Relaxed structures from a DFT study of interstitial Mn at the Lomer edge dislocation in Si (Fd-3m)

They can include metastable forms and reference structures, such as a clean host or a free molecule. Learned potentials proposed many of the starting structures, and made any amorphous part.

The defect in the dipole's cell (MnSi560, charge +1, net moment 6 μB), relaxed in r2SCAN:
561
Lattice="19.118 -19.3038 -1.9265 19.1181 19.3038 1.9234 0 0 15.3992" pbc="T T T"
Si 19.174 -17.263 -0.002
Si 17.359 -15.859 -0.003
Si 21.195 -15.886 -0.002
Si 19.613 -11.766 -0.002
Si 23.46 -11.763 -0.002
Si 15.874 -11.7 -0.002
Si 12.108 -11.568 -0.003
Si 21.542 -10.38 -0.003
Si 25.446 -10.407 -0.002
Si 14.037 -10.305 -0.002
Si 17.769 -10.345 -0.002
Si 8.279 -6.478 -0.001
Si 12.132 -6.472 -0.001
Si 15.848 -6.311 -0.001
Si 19.561 -6.239 -0.002
Si 23.439 -6.243 -0.002
Si 27.371 -6.08 -0.002
Si 31.27 -6.041 -0.002
Si 10.207 -5.245 -0.001
Si 6.499 -5.025 -0.001
Si 13.923 -5.02 -0.001
Si 21.456 -4.892 -0.002
Si 17.627 -4.838 -0.002
Si 25.32 -4.802 -0.003
Si 33.327 -4.741 -0.002
Si 29.312 -4.589 -0.002
Si 9.045 -1.232 -0.001
Si 11.442 -1.232 0
Si 20.186 -1.069 -0.002
Si 22.682 -1.05 -0.002
Si 5.414 -0.773 0
Si 1.531 -0.716 0
Si 15.144 -0.701 -0.001
Si 26.66 -0.654 -0.004
Si 35.883 -0.673 -0.003
Si 31.931 -0.556 -0.003
Si 18.833 -18.605 1.923
Si 17.554 -14.505 1.922
Si 21.376 -14.518 1.923
Si 23.381 -13.162 1.923
Si 19.511 -13.131 1.923
Si 15.797 -13.015 1.921
Si 10.189 -9.021 1.922
Si 14.05 -9.017 1.922
Si 17.778 -9.008 1.922
Si 21.553 -8.995 1.926
Si 25.46 -8.981 1.926
Si 29.308 -8.942 1.928
Si 8.257 -7.757 1.922
Si 12.126 -7.754 1.921
Si 15.901 -7.631 1.921
Si 19.634 -7.6 1.927
Si 23.486 -7.63 1.93
Si 27.377 -7.514 1.929
Si 10.23 -3.995 1.921
Si 6.607 -3.72 1.92
Si 13.873 -3.694 1.909
Si 17.509 -3.415 1.871
Si 25.241 -3.437 1.948
Si 33.455 -3.345 1.923
Si 29.325 -3.136 1.93
Si 8.538 -2.479 1.916
Si 11.926 -2.477 1.922
Si 4.997 -2.107 1.924
Si 15.499 -2.072 1.911
Si 35.559 -2.025 1.922
Si 27.091 -1.948 1.938
Si 31.557 -1.906 1.924
Si 7.928 1.884 1.925
Si 12.427 1.898 1.927
Si 3.923 2.007 1.925
Si 23.975 2.039 1.91
Si 34.484 2.088 1.921
Si 27.55 2.438 1.917
Si 30.943 2.461 1.916
Si 10.174 3.1 1.924
Si 6.029 3.326 1.924
Si 21.973 3.431 1.903
Si 25.606 3.666 1.896
Si 32.875 3.702 1.918
Si 29.241 3.966 1.917
Si 8.251 7.457 1.925
Si 12.107 7.491 1.93
Si 15.997 7.611 1.934
Si 19.847 7.593 1.932
Si 23.579 7.615 1.922
Si 27.354 7.731 1.922
Si 10.175 8.919 1.926
Si 14.022 8.959 1.928
Si 17.925 8.982 1.928
Si 21.704 8.996 1.924
Si 25.433 8.997 1.922
Si 29.293 8.998 1.922
Si 23.684 12.997 1.923
Si 16.103 13.143 1.925
Si 19.972 13.115 1.924
Si 18.106 14.5 1.924
Si 21.929 14.488 1.924
Si 21.349 -3.63 2.013
Si 19.466 -2.162 1.974
Si 23.162 -2.183 2.003
Si 20.008 2.128 1.977
Si 16.322 2.17 2
Si 14.245 3.424 1.957
Si 18.13 3.618 2.002
Si 19.18 -17.263 3.848
Si 17.368 -15.859 3.847
Si 21.2 -15.887 3.847
Si 19.612 -11.766 3.848
Si 23.46 -11.765 3.849
Si 15.872 -11.702 3.846
Si 12.107 -11.57 3.845
Si 14.035 -10.306 3.845
Si 17.767 -10.345 3.847
Si 8.278 -6.482 3.848
Si 12.132 -6.47 3.841
Si 15.859 -6.291 3.829
Si 10.204 -5.246 3.845
Si 6.502 -5.023 3.845
Si 13.923 -5.014 3.834
Si 17.63 -4.794 3.821
Si 33.325 -4.738 3.849
Si 9.015 -1.251 3.847
Si 11.398 -1.253 3.848
Si 5.41 -0.774 3.85
Si 14.993 -0.765 3.841
Si 1.53 -0.716 3.849
Si 18.871 -0.741 3.823
Si 22.709 -0.709 3.828
Si 35.885 -0.673 3.847
Si 26.647 -0.577 3.842
Si 31.937 -0.552 3.847
Si 7.547 0.531 3.849
Si 12.848 0.542 3.845
Si 3.597 0.654 3.849
Si 16.781 0.685 3.825
Si 20.627 0.723 3.832
Si 24.498 0.736 3.845
Si 34.072 0.756 3.847
Si 28.086 1.226 3.849
Si 30.469 1.23 3.846
Si 6.156 4.72 3.85
Si 25.552 4.979 3.83
Si 32.983 5.004 3.843
Si 29.274 5.219 3.841
Si 23.628 6.275 3.828
Si 27.343 6.439 3.835
Si 31.2 6.455 3.842
Si 21.715 10.33 3.85
Si 25.445 10.286 3.846
Si 23.61 11.684 3.847
Si 19.87 11.75 3.85
Si 22.123 15.842 3.848
Si 18.287 15.869 3.848
Si 20.308 17.245 3.848
Si 21.542 -10.382 3.851
Si 25.445 -10.408 3.852
Si 23.448 -6.262 3.879
Si 19.537 -6.243 3.859
Si 27.369 -6.078 3.862
Si 31.267 -6.038 3.851
Si 21.457 -4.945 3.923
Si 25.317 -4.807 3.877
Si 29.31 -4.59 3.855
Si 10.177 4.56 3.853
Si 14.163 4.79 3.884
Si 21.838 4.806 3.864
Si 18.028 4.921 3.926
Si 8.217 6.014 3.851
Si 12.112 6.057 3.865
Si 16.035 6.239 3.88
Si 19.93 6.242 3.868
Si 14.039 10.385 3.854
Si 17.94 10.366 3.854
Si 16.021 11.747 3.852
Si 12.115 11.823 3.853
Si 18.834 -18.605 5.773
Si 17.557 -14.505 5.773
Si 21.379 -14.519 5.772
Si 23.384 -13.166 5.772
Si 19.512 -13.133 5.772
Si 15.802 -13.013 5.772
Si 10.184 -9.028 5.77
Si 14.05 -9.01 5.765
Si 17.766 -9.014 5.776
Si 21.545 -8.995 5.777
Si 25.461 -8.987 5.785
Si 29.304 -8.937 5.778
Si 8.251 -7.765 5.771
Si 12.122 -7.754 5.767
Si 15.901 -7.618 5.76
Si 19.616 -7.606 5.782
Si 23.486 -7.641 5.796
Si 27.372 -7.514 5.783
Si 10.199 -4.003 5.772
Si 6.588 -3.726 5.773
Si 13.816 -3.726 5.77
Si 17.397 -3.472 5.767
Si 21.222 -3.482 5.775
Si 25.157 -3.37 5.772
Si 33.448 -3.341 5.773
Si 29.3 -3.122 5.774
Si 8.513 -2.485 5.771
Si 11.89 -2.489 5.774
Si 4.987 -2.106 5.774
Si 15.414 -2.101 5.769
Si 19.21 -2.076 5.769
Si 23.043 -2.048 5.77
Si 35.555 -2.024 5.772
Si 27.043 -1.915 5.773
Si 31.548 -1.901 5.773
Si 7.934 1.88 5.774
Si 12.445 1.886 5.773
Si 3.927 2.006 5.774
Si 16.441 2.022 5.77
Si 20.27 2.061 5.772
Si 24.069 2.081 5.769
Si 34.497 2.088 5.771
Si 27.594 2.465 5.773
Si 30.971 2.464 5.77
Si 10.187 3.094 5.773
Si 6.035 3.322 5.773
Si 14.328 3.346 5.774
Si 22.086 3.449 5.78
Si 18.258 3.46 5.78
Si 25.667 3.702 5.771
Si 32.895 3.707 5.77
Si 29.283 3.981 5.772
Si 8.252 7.456 5.777
Si 12.107 7.494 5.787
Si 15.996 7.619 5.798
Si 19.858 7.598 5.79
Si 23.58 7.601 5.761
Si 27.352 7.722 5.763
Si 10.175 8.92 5.782
Si 14.021 8.964 5.786
Si 17.931 8.982 5.782
Si 21.714 8.996 5.776
Si 25.432 8.989 5.764
Si 29.29 8.993 5.766
Si 23.687 12.998 5.77
Si 16.101 13.148 5.775
Si 19.974 13.117 5.774
Si 18.106 14.501 5.774
Si 21.93 14.488 5.773
Si 19.18 -17.263 7.698
Si 17.368 -15.859 7.698
Si 21.2 -15.887 7.698
Si 19.608 -11.769 7.698
Si 23.459 -11.768 7.697
Si 15.866 -11.704 7.7
Si 12.113 -11.56 7.702
Si 17.759 -10.351 7.699
Si 21.538 -10.386 7.697
Si 25.453 -10.425 7.697
Si 14.042 -10.29 7.7
Si 8.269 -6.486 7.697
Si 12.116 -6.481 7.697
Si 15.829 -6.321 7.698
Si 19.527 -6.226 7.697
Si 23.401 -6.209 7.697
Si 27.343 -6.055 7.697
Si 31.259 -6.032 7.698
Si 10.192 -5.251 7.697
Si 6.494 -5.026 7.699
Si 13.903 -5.03 7.698
Si 17.586 -4.83 7.697
Si 21.398 -4.846 7.697
Si 25.279 -4.766 7.697
Si 33.32 -4.736 7.698
Si 29.296 -4.581 7.698
Si 9.008 -1.254 7.698
Si 11.39 -1.255 7.699
Si 5.408 -0.775 7.699
Si 14.981 -0.772 7.698
Si 1.53 -0.717 7.699
Si 18.846 -0.729 7.698
Si 22.697 -0.69 7.698
Si 35.887 -0.673 7.697
Si 26.641 -0.563 7.697
Si 31.94 -0.551 7.697
Si 7.544 0.53 7.699
Si 12.845 0.536 7.698
Si 3.596 0.654 7.699
Si 16.784 0.665 7.698
Si 20.636 0.705 7.698
Si 24.501 0.745 7.698
Si 34.075 0.756 7.696
Si 28.094 1.23 7.697
Si 30.476 1.233 7.698
Si 10.189 4.553 7.698
Si 6.161 4.716 7.699
Si 14.205 4.742 7.699
Si 18.083 4.83 7.698
Si 21.897 4.82 7.699
Si 25.58 5.009 7.698
Si 32.989 5.007 7.696
Si 29.29 5.229 7.699
Si 8.226 6.006 7.697
Si 12.141 6.03 7.698
Si 16.081 6.189 7.699
Si 19.952 6.21 7.699
Si 23.657 6.303 7.698
Si 27.366 6.458 7.698
Si 31.213 6.465 7.699
Si 21.724 10.334 7.697
Si 25.439 10.272 7.696
Si 14.032 10.398 7.701
Si 17.941 10.375 7.699
Si 23.616 11.686 7.696
Si 12.11 11.829 7.702
Si 16.019 11.752 7.7
Si 19.874 11.752 7.698
Si 22.115 15.842 7.698
Si 18.282 15.87 7.698
Si 20.302 17.246 7.698
Si 18.833 -18.605 9.623
Si 17.552 -14.505 9.623
Si 21.375 -14.519 9.623
Si 23.38 -13.166 9.622
Si 19.509 -13.133 9.623
Si 15.796 -13.015 9.626
Si 10.19 -9.017 9.628
Si 14.053 -9.007 9.632
Si 17.768 -9.013 9.62
Si 21.546 -8.994 9.617
Si 25.462 -8.988 9.609
Si 29.309 -8.944 9.613
Si 8.257 -7.755 9.627
Si 12.127 -7.747 9.63
Si 15.904 -7.616 9.637
Si 19.618 -7.605 9.613
Si 23.488 -7.641 9.598
Si 27.376 -7.517 9.61
Si 10.198 -4.004 9.624
Si 6.588 -3.726 9.626
Si 13.816 -3.727 9.626
Si 17.397 -3.472 9.627
Si 21.222 -3.482 9.62
Si 25.158 -3.371 9.622
Si 33.448 -3.342 9.623
Si 29.3 -3.122 9.621
Si 8.513 -2.485 9.626
Si 11.889 -2.49 9.623
Si 4.987 -2.107 9.625
Si 15.414 -2.102 9.627
Si 19.21 -2.076 9.627
Si 23.043 -2.049 9.625
Si 35.555 -2.024 9.622
Si 27.043 -1.915 9.621
Si 31.549 -1.901 9.622
Si 7.934 1.879 9.623
Si 12.445 1.886 9.623
Si 3.927 2.005 9.624
Si 16.441 2.021 9.627
Si 20.27 2.061 9.624
Si 24.069 2.081 9.627
Si 34.497 2.088 9.622
Si 27.593 2.464 9.622
Si 30.971 2.465 9.625
Si 10.187 3.094 9.623
Si 6.035 3.321 9.623
Si 14.328 3.346 9.623
Si 22.086 3.449 9.617
Si 18.258 3.46 9.617
Si 25.667 3.702 9.624
Si 32.895 3.707 9.623
Si 29.283 3.98 9.623
Si 8.258 7.446 9.622
Si 12.111 7.489 9.612
Si 15.999 7.618 9.6
Si 19.86 7.599 9.607
Si 23.582 7.603 9.634
Si 27.356 7.726 9.631
Si 10.179 8.913 9.618
Si 14.024 8.96 9.612
Si 17.932 8.982 9.616
Si 21.716 8.998 9.62
Si 25.434 8.992 9.631
Si 29.293 8.999 9.627
Si 23.681 12.996 9.623
Si 16.097 13.149 9.624
Si 19.97 13.117 9.623
Si 18.103 14.502 9.623
Si 21.926 14.488 9.623
Si 19.173 -17.263 11.548
Si 17.359 -15.86 11.548
Si 21.195 -15.887 11.548
Si 19.611 -11.766 11.547
Si 23.46 -11.765 11.545
Si 15.873 -11.7 11.549
Si 21.542 -10.382 11.543
Si 25.445 -10.407 11.542
Si 14.036 -10.304 11.55
Si 17.768 -10.344 11.548
Si 23.449 -6.263 11.515
Si 19.538 -6.243 11.536
Si 27.371 -6.081 11.532
Si 31.27 -6.043 11.542
Si 21.458 -4.945 11.472
Si 25.318 -4.808 11.517
Si 33.326 -4.741 11.545
Si 29.313 -4.594 11.538
Si 9.016 -1.251 11.55
Si 11.398 -1.254 11.55
Si 5.41 -0.774 11.549
Si 1.531 -0.717 11.549
Si 35.886 -0.673 11.546
Si 31.937 -0.552 11.546
Si 7.547 0.531 11.549
Si 3.597 0.654 11.549
Si 34.072 0.755 11.546
Si 28.086 1.225 11.545
Si 30.469 1.23 11.549
Si 10.18 4.556 11.546
Si 6.157 4.717 11.548
Si 14.165 4.787 11.515
Si 21.839 4.806 11.533
Si 18.03 4.92 11.471
Si 8.22 6.008 11.549
Si 12.114 6.054 11.533
Si 16.036 6.238 11.519
Si 19.931 6.242 11.529
Si 31.202 6.46 11.549
Si 21.716 10.331 11.547
Si 14.04 10.384 11.542
Si 17.94 10.367 11.544
Si 16.021 11.746 11.546
Si 23.611 11.686 11.549
Si 12.116 11.82 11.543
Si 19.87 11.751 11.547
Si 22.115 15.842 11.548
Si 18.282 15.869 11.548
Si 20.302 17.245 11.548
Si 12.107 -11.568 11.55
Si 8.279 -6.477 11.553
Si 12.134 -6.467 11.557
Si 15.86 -6.29 11.568
Si 10.205 -5.243 11.554
Si 6.5 -5.023 11.553
Si 13.924 -5.011 11.564
Si 17.631 -4.793 11.574
Si 14.992 -0.765 11.555
Si 18.871 -0.741 11.573
Si 22.71 -0.709 11.568
Si 26.647 -0.577 11.553
Si 12.847 0.541 11.552
Si 16.781 0.685 11.571
Si 20.627 0.722 11.564
Si 24.499 0.735 11.55
Si 25.553 4.981 11.564
Si 32.981 5.005 11.551
Si 29.276 5.222 11.552
Si 23.629 6.276 11.567
Si 27.345 6.441 11.558
Si 25.446 10.287 11.55
Si 21.35 -3.63 13.382
Si 25.241 -3.438 13.446
Si 19.466 -2.162 13.422
Si 23.162 -2.183 13.392
Si 20.009 2.127 13.42
Si 16.323 2.169 13.397
Si 14.246 3.422 13.441
Si 18.131 3.618 13.395
Si 18.832 -18.606 13.473
Si 17.553 -14.505 13.472
Si 21.376 -14.518 13.472
Si 23.38 -13.162 13.471
Si 19.51 -13.131 13.472
Si 15.799 -13.013 13.473
Si 10.187 -9.02 13.475
Si 14.049 -9.016 13.473
Si 17.778 -9.008 13.473
Si 21.553 -8.995 13.469
Si 25.46 -8.981 13.469
Si 29.308 -8.943 13.469
Si 8.255 -7.757 13.475
Si 12.126 -7.754 13.475
Si 15.901 -7.63 13.476
Si 19.634 -7.6 13.468
Si 23.486 -7.63 13.464
Si 27.377 -7.515 13.467
Si 10.231 -3.993 13.478
Si 6.606 -3.719 13.478
Si 13.874 -3.692 13.489
Si 17.509 -3.415 13.524
Si 33.456 -3.347 13.471
Si 29.327 -3.138 13.463
Si 8.538 -2.479 13.482
Si 11.927 -2.475 13.477
Si 4.997 -2.106 13.475
Si 15.5 -2.071 13.485
Si 35.559 -2.026 13.471
Si 27.091 -1.95 13.456
Si 31.558 -1.907 13.469
Si 7.928 1.883 13.473
Si 12.427 1.896 13.471
Si 3.923 2.006 13.474
Si 23.976 2.04 13.485
Si 34.484 2.088 13.472
Si 27.551 2.439 13.475
Si 30.943 2.462 13.479
Si 10.175 3.098 13.475
Si 6.029 3.324 13.474
Si 21.974 3.431 13.494
Si 25.607 3.668 13.498
Si 32.875 3.702 13.475
Si 29.242 3.969 13.475
Si 8.251 7.456 13.47
Si 12.107 7.49 13.466
Si 15.997 7.61 13.464
Si 19.848 7.593 13.465
Si 23.579 7.616 13.474
Si 27.355 7.733 13.473
Si 10.175 8.919 13.468
Si 14.022 8.959 13.469
Si 17.925 8.982 13.47
Si 21.704 8.996 13.472
Si 25.433 8.998 13.474
Si 29.293 9 13.473
Si 23.684 12.998 13.475
Si 16.102 13.143 13.472
Si 19.971 13.115 13.473
Si 18.105 14.5 13.473
Si 21.928 14.488 13.473
Si 7.552 0.532 15.399
Si 12.909 0.567 15.399
Si 24.38 0.645 15.397
Si 3.599 0.654 15.399
Si 34.068 0.754 15.396
Si 16.735 1.027 15.398
Si 19.184 1.008 15.398
Si 28.053 1.197 15.396
Si 30.447 1.215 15.397
Mn 21.819 1.494 15.398
Si 10.176 4.562 15.398
Si 6.155 4.72 15.398
Si 14.165 4.78 15.398
Si 21.85 4.837 15.398
Si 18.029 4.888 15.398
Si 25.561 5.004 15.397
Si 32.984 5.007 15.397
Si 29.274 5.221 15.397
Si 8.216 6.015 15.398
Si 12.114 6.056 15.398
Si 16.04 6.228 15.398
Si 19.917 6.239 15.398
Si 23.64 6.3 15.397
Si 27.354 6.454 15.397
Si 31.201 6.456 15.396
Si 21.712 10.33 15.398
Si 25.443 10.286 15.398
Si 14.038 10.384 15.398
Si 17.939 10.365 15.398
Si 16.02 11.745 15.398
Si 23.608 11.683 15.398
Si 12.115 11.822 15.397
Si 19.868 11.75 15.398
Si 22.122 15.842 15.398
Si 18.287 15.868 15.398
Si 20.307 17.245 15.398
